| crystal | symmetry | functional | formation enthalpy [eV/atom] |
|---|---|---|---|
| Cu₃MnO₅ | C2/m | r²SCAN | -1.06 |
| tantalum phosphide (TaP) | P6₃/mmc | r²SCAN | -0.53 |
| Cs₃KCl₄ | Pm-3m | PBE | -1.98 |
| BiPtS | C2/c | r2SCAN+rVV10 | -0.17 |